RPBE//r²SCAN+rVV10 run on bare Ru(0001) surface, reaction C3H4F3S* → C3H3F3 + SH* at a full inhibitor layer of CF3C2H4SH (bound by CF3C2H4SH → C3H4SF3* + ½ H2; 5.7 per nm²), 1.57 nm² supercell (remark: r2SCAN+rVV10 missed its lab check on layers' densities and losses) finished: activation barrier = 2.16 eV, reaction energy (to the adsorbed products) = 0.64 eV, reaction energy (to the separated products) = 0.15 eV, desorption energy of the gaseous product = -0.49 eV
r²SCAN+rVV10 run on O-terminated TiN(111) with 1 ML O on the sites of the next N layer and H on 1/3 of the O atoms, reaction O-H* + Hf(MeCp)2Me(OMe) → O-Hf(MeCp)2(OMe)* + CH4 (Hf(MeCp)2Me(OMe) = methoxo(methyl)bis(methylcyclopentadienyl)hafnium), 1.62 nm² supercell (remark: this method missed its lab check on barriers; a lower path may exist) finished: activation barrier (from the adsorbed state) = 1.03 eV, transition-state energy (relative to the separated reactants) = -0.27 eV
HSE06-D3(BJ)//r²SCAN+rVV10 run on chlorinated m-HfO2(-111) (2.3 terminal Cl/nm², 6.9 bridging Cl/nm²), reaction Cl* + Hf(MeCp)2Me(OMe) → Me* + Hf(MeCp)2Cl(OMe) (Hf(MeCp)2Me(OMe) = methoxo(methyl)bis(methylcyclopentadienyl)hafnium), 1.31 nm² supercell (remark: r2SCAN+rVV10 missed its lab check on barriers; includes the strain of a crowded layer) finished: activation barrier (from the adsorbed state) = 1.66 eV, transition-state energy (relative to the separated reactants) = 0.70 eV
HSE06-D3(BJ)//r²SCAN+rVV10 run on hydroxylated (0001) face of hexagonal La2O3 at an areal OH density of 10.0 nm⁻², reaction O-H* + Ru(EtCp)2 → O-Ru(EtCp)* + EtCpH (Ru(EtCp)2 = bis(ethylcyclopentadienyl)ruthenium) at a full inhibitor layer of butanethiol (bound by BuSH + OH* → C4H9S* + H2O; 5.8 per nm²), 1.20 nm² supercell (remark: not checked against measurements; crowded by its periodic images; from a constrained structure, not a true saddle; the slab has a lower form; the surface has many forms, and lower ones may exist) finished: activation barrier (from the adsorbed state) = 12.70 eV
r²SCAN+rVV10 run on dimerized (100) face of Si0.5Ge0.5 (2×1 reconstruction, every dimer atom singly H-terminated), reaction Ge-H* + MoF6 → Ge-F* + MoHF5, 1.22 nm² supercell (remark: this method missed its lab check on barriers; a higher saddle may lie on the way; an electron probably moves on adsorption; one random arrangement of the alloy; the path was followed in a higher electronic state) finished: activation barrier (from the adsorbed state) = 0.96 eV
RPBE//r²SCAN+rVV10 run on bare cubic TaN(100), distorted, reaction HfCpCl3 → C5H4Cl3Hf* + H* (by C-H scission, on the surface's metal atoms; HfCpCl3 = trichloro(cyclopentadienyl)hafnium), 1.54 nm² cell (remark: r2SCAN+rVV10 missed its lab check on barriers; its electronic state is in doubt; the ideal slab's distortion is peculiar to this cell) finished: activation barrier (from the adsorbed state) = 1.56 eV
rev-vdW-DF2//r²SCAN+rVV10 run on amorphous Si2N2O functionalized with NH2 at 1.7/nm², OH at 3.4/nm² and NH at 3.4/nm², reaction Ru(PhEt)(Et-chd) → Ru(PhEt)* + Et-chd (Ru(PhEt)(Et-chd) = (1-ethyl-1,4-cyclohexadiene)(ethylbenzene)ruthenium), 1.18 nm² supercell (remark: r2SCAN+rVV10 missed its lab check on barriers; a lower path may exist; from a constrained structure, not a true saddle; its edge-sharing tetrahedra may be unusually reactive; one patch of a glass that a learned potential made; the slab has a lower form) finished: activation barrier (from the adsorbed state) = 2.66 eV, transition-state energy (relative to the separated reactants) = 1.82 eV
ωB97M-V//r²SCAN+rVV10 run on O-MoO2Br*-bearing amorphous WO3 surface (4.1 OH per nm², representing native WOx) formed by O-H* + MoO2Br2 → O-MoO2Br* + HBr, reaction MoO2Br* + H2 → MoHOBr(OH)*, 1.46 nm² supercell (remark: not checked against measurements; one patch of a glass that a learned potential made) finished: activation barrier (from the adsorbed state) = 1.57 eV, transition-state energy (relative to the separated reactants) = 1.45 eV, reaction energy (from the separated reactants to the adsorbed products) = 0.09 eV
rev-vdW-DF2//r²SCAN+rVV10 run on wurtzite CoO(0001) with 5.7 bridging OH per nm² (a model of cobalt's native oxide), reaction O-[C6H11]* + MoCl5 → O-MoCl4* + [C6H11]Cl* at a full inhibitor layer of 3-hexyne (bound by hexyne + H* → C6H11*; 2.8 per nm²), 1.40 nm² cell (remark: not checked against measurements; a higher saddle may lie on the way; an unconfirmed saddle; other bonds change too; the adsorbed precursor is ionized, so this holds only at about one per cell; this method nearly closes the oxide's gap) finished: activation barrier (from the adsorbed state) = 2.65 eV
r²SCAN+rVV10 run on bare Rh(111) surface, reaction [C5H14NSi]* + Ru(EtCp)2 → EtCp* + [C5H14NSi]Ru(EtCp)* (Ru(EtCp)2 = bis(ethylcyclopentadienyl)ruthenium) at a full inhibitor layer of (dimethylamino)trimethylsilane (bound by SiMe3(NMe2) → SiC5H14N* + ½ H2; 2.0 per nm²), 0.99 nm² supercell (remark: not checked against measurements; crowded by its periodic images; from a constrained structure, not a true saddle; r2SCAN+rVV10's magnetism here may be an artefact) finished: activation barrier (from the adsorbed state) = 6.17 eV
RPBE//r²SCAN+rVV10 run on bare Cu(111) surface, reaction Ir(MeCp)(chd) → Ir(chd)* + MeCp* (Ir(MeCp)(chd) = (1,3-cyclohexadiene)(methylcyclopentadienyl)iridium), 0.88 nm² supercell (remark: r2SCAN+rVV10 missed its lab check on barriers) finished: activation barrier (from the adsorbed state) = 1.61 eV, transition-state energy (relative to the separated reactants) = 2.10 eV
HSE06-D3(BJ)//r²SCAN+rVV10 run on a-Al2O3 with a surface OH coverage of 7.2 per nm², reaction [C7H5O2]* + MoCl5 → Cl* + [C7H5O2]MoCl4* at a full inhibitor layer of benzoic acid (bound by PhCOOH + OH* → C7H5O2* + H2O; 4.5 per nm²), 1.11 nm² supercell (remark: not checked against measurements; from a constrained structure, not a true saddle; its electronic state is in doubt; one patch of a glass that a learned potential made; the slab has a lower form) finished: activation barrier (from the adsorbed state) = 3.94 eV
ωB97M-V//r²SCAN+rVV10 run on methylated amorphous SiO2 (a model of SiOCH), with 2.8 Si-CH3 and 1.4 OH per nm², carrying the product of O-H* + Ru(EtCp)(NC4H4) → O-Ru(EtCp)* + pyrrole, reaction Ru(EtCp)* + H2 → RuH(EtCp)* + H* (with that H on an atom that held the fragment), 1.45 nm² supercell (remark: not checked against measurements; one patch of a glass that a learned potential made; the reference surface relaxed to a lower form; the slab may have a lower form) finished: activation barrier (from the adsorbed state) = 1.12 eV, transition-state energy (relative to the separated reactants) = 0.53 eV, reaction energy (from the separated reactants to the adsorbed products) = 0.33 eV
r²SCAN+rVV10 run on hydroxylated monoclinic ZrO2(-111) with 4.5 bridging OH nm⁻², reaction O-H* + MoCl5 → O-MoCl4* + HCl at a full inhibitor layer of butanal (bound by butanal + H* → C4H9O*; 3.0 per nm²), 1.33 nm² supercell (remark: not checked against measurements; from a constrained structure, not a true saddle) finished: activation barrier (from the adsorbed state) = 0.62 eV
r²SCAN+rVV10 run on bare W(110) surface, reaction C3H4F3S* → C3H3F3 + SH* at a full inhibitor layer of CF3C2H4SH (bound by CF3C2H4SH → C3H4SF3* + ½ H2; 6.1 per nm²), 1.48 nm² supercell (remark: this method missed its lab check on layers' densities and losses; a lower path may exist; from a constrained structure, not a true saddle; the products lie above the transition state; the saddle may be that of another motion) finished: activation barrier = 1.14 eV
r²SCAN+rVV10 run on Ge(100)-(2×1):H with one H per dimer atom, reaction Ge-H* + RuO4 → Ge-(RuO4·H)*, 1.28 nm² supercell (remark: this method missed its lab check on barriers; a lower path may exist; an electron probably moves on adsorption; the path was followed in a higher electronic state) finished: activation barrier (from the adsorbed state) = 0.17 eV
HSE06-D3(BJ)//r²SCAN+rVV10 run on amorphous MoO3 slab with a surface OH density of 4.1 per nm², modeling the native oxide on molybdenum, reaction C2H3O2* + H2 → AcOH + H* at a full inhibitor layer of acetic acid (bound by AcOH + OH* → C2H3O2* + H2O; 4.1 per nm²), 1.46 nm² supercell (remark: r2SCAN+rVV10 missed its lab check on layers' densities and losses; from a constrained structure, not a true saddle; one patch of a glass that a learned potential made; the reference surface relaxed to a lower form) finished: activation barrier (from the adsorbed state) = 0.97 eV, transition-state energy (relative to the separated reactants) = 0.89 eV
rev-vdW-DF2//r²SCAN+rVV10 run on Si(110):H with one Si–H bond per top-layer atom, reaction Si-H* + Ru(tmm)(CO)3 → Si-Ru(CO)3(tmm·H)* (Ru(tmm)(CO)3 = tricarbonyl(trimethylenemethane)ruthenium), 1.25 nm² supercell (remark: r2SCAN+rVV10 missed its lab check on barriers; from a constrained structure, not a true saddle) finished: activation barrier (from the adsorbed state) = 1.61 eV, transition-state energy (relative to the separated reactants) = 1.25 eV
HSE06-D3(BJ)//r²SCAN+rVV10 run on amorphous TiO2 with 4.1 OH per nm², carrying the product of O-H* + Mo(MeCp)(CO)2(NO) → O-Mo(CO)2(NO)* + MeCpH, reaction Mo(CO)2(NO)* + H2 → MoH(CO)2(NO)* + H* (with that H on an atom that held the fragment), 1.46 nm² supercell (remark: not checked against measurements; one patch of a glass that a learned potential made) finished: activation barrier (from the adsorbed state) = 1.03 eV, transition-state energy (relative to the separated reactants) = 0.61 eV, reaction energy (from the separated reactants to the adsorbed products) = -0.38 eV
rev-vdW-DF2//r²SCAN+rVV10 run on bare Co(0001) surface, reaction MoCl5 → MoCl4* + Cl* at a full inhibitor layer of butanethiol (bound by BuSH → C4H9S* + ½ H2; 6.1 per nm²), 1.47 nm² supercell (remark: not checked against measurements; a surface atom is drawn up, over an unknown barrier; from a constrained structure, not a true saddle; the adsorbed precursor is ionized, so this holds only at about one per cell) finished: activation barrier (from the adsorbed state) = 3.35 eV
optB88-vdW//r²SCAN+rVV10 run on bare tetragonal W2N(001) (β-Mo2N structure type), reaction HfCl4 → HfCl3* + Cl*, 1.46 nm² supercell (remark: r2SCAN+rVV10 missed its lab check on barriers; its electronic state is in doubt; the slab has a lower form) finished: activation barrier (from the adsorbed state) = 0.81 eV, transition-state energy (relative to the separated reactants) = -3.15 eV
ωB97M-V//r²SCAN+rVV10 run on amorphous Si3N4 with 4.3 NH2 and 4.3 NH per nm², reaction C11H19O2* + H2O → Hthd + OH* at a full inhibitor layer of 2,2,6,6-tetramethyl-3,5-heptanedione (enol) (bound by Hthd + NH2* → C11H19O2* + NH3; 1.7 per nm²), 1.16 nm² cell (remark: r2SCAN+rVV10 missed its lab check on layers' densities and losses; crowded by its periodic images; its edge-sharing tetrahedra may be unusually reactive; one patch of a glass that a learned potential made; the slab has a lower form) finished: activation barrier (from the adsorbed state) = 1.14 eV
optB88-vdW//r²SCAN+rVV10 run on bare Pt(111) surface, reaction Ru(EtCp)(dmpd) → C14H19Ru* + H* (by C-H scission; Ru(EtCp)(dmpd) = (2,4-dimethylpentadienyl)(ethylcyclopentadienyl)ruthenium), 1.07 nm² supercell (remark: r2SCAN+rVV10 missed its lab check on barriers; a higher saddle may lie on the way; crowded by its periodic images; its electronic state is in doubt; the adsorbed molecule has a nearly broken bond) finished: activation barrier (from the adsorbed state) = 0.90 eV
optB88-vdW//r²SCAN+rVV10 run on NiAl (110), bare, reaction Ru(tmm)(CO)3 → C7H5O3Ru* + H* (by C-H scission; Ru(tmm)(CO)3 = tricarbonyl(trimethylenemethane)ruthenium), 0.92 nm² supercell (remark: r2SCAN+rVV10 missed its lab check on barriers; a higher saddle may lie on the way; the adsorbed molecule has a nearly broken bond) finished: activation barrier (from the adsorbed state) = 0.85 eV
optB88-vdW//r²SCAN+rVV10 run on bare Mo(110) surface, reaction C2H5* + H2 → C2H6 + H* at a full inhibitor layer of iodoethane (bound by EtI → C2H5* + I*; 2.6 per nm²), 1.54 nm² supercell (remark: r2SCAN+rVV10 missed its lab check on layers' densities and losses; a lower path may exist; the saddle may be that of another motion) finished: activation barrier (from the adsorbed state) = 0.56 eV, transition-state energy (relative to the separated reactants) = 0.48 eV, largest barrier from a minimum on the path itself = 1.33 eV
rev-vdW-DF2//r²SCAN+rVV10 run on AlN(0001), with NH2 on three in four of the top Al atoms and NH3 on the rest, carrying the product of N-H* + Ru(EtCp)(NC4H4) → N-Ru(EtCp)* + pyrrole, reaction Ru(EtCp)* + H2 → RuH(EtCp)* + H* (with that H on an atom that held the fragment), 1.00 nm² supercell (remark: not checked against measurements; the polar slab has an unscreened field; the precursor's own reaction is doubtful) finished: activation barrier (from the adsorbed state) = 0.93 eV, transition-state energy (relative to the separated reactants) = 0.85 eV, reaction energy (from the separated reactants to the adsorbed products) = -0.03 eV
optB88-vdW//r²SCAN+rVV10 run on Ru(0001) surface covered by disordered RuO2 with 3.8 OH/nm² (Ru native-oxide model), reaction [C4H9S]* + MoCl5 → Cl* + [C4H9S]MoCl4 at a full inhibitor layer of butanethiol (bound by BuSH + OH* → C4H9S* + H2O; 3.8 per nm²), 1.57 nm² supercell (remark: not checked against measurements; an unconfirmed saddle; its electronic state is in doubt; one patch of a glass that a learned potential made; the adsorbed precursor is ionized, so this holds only at about one per cell) finished: activation barrier (from the adsorbed state) = 0.25 eV